Simulation summary

rev-vdW-DF2 gives solid Ba(C5Me5)2(C4H13N3) (C4H13N3 has SMILES NCCNCCN) (molecular crystal, space group C2/c, 4 formula units per primitive cell, an ordered model of a disordered crystal) a mean Ba-C bond length of 3.050 Å, a mean Ba-N bond length of 2.937 Å, a shortest intermolecular C-H contact of 2.39 Å, a shortest intermolecular H-H contact of 2.09 Å and a shortest intermolecular C-C contact of 3.39 Å.